| Crystal | Space group | Case | Theory | Result |
|---|---|---|---|---|
| (21-31) Y3VO6 surface | R-3 | - | r2SCAN+U | adsorption energy of CO on a metal or metalloid ion -1.22 eV |
| (010) alpha-AgVO3 surface | C2/c | on: cation | r2SCAN+U | adsorption energy of CO on a metal or metalloid ion -0.51 eV; adsorption energy of H2O on a metal or metalloid ion -0.58 eV; adsorption energy of CO on a metal or metalloid ion less that of H2O 0.07 eV |
| LuCrO3 | Pnma | (121) surface | r2SCAN+U | adsorption energy of CO on a metal or metalloid ion -0.84 eV |
| (120) Ti2VO4 surface | Fdd2 | on: cation | r2SCAN+U | adsorption energy of CO on a metal or metalloid ion -1.73 eV; adsorption energy of H2O on a metal or metalloid ion -1.22 eV; adsorption energy of CO on a metal or metalloid ion less that of H2O -0.52 eV |